Compound & Space group & Theory & Average volume per atom [Å^3/atom] \\
\hline
C₁₉H₁₆N₂O₂ & P-1 & r²SCAN+rVV10 & 9.3 \\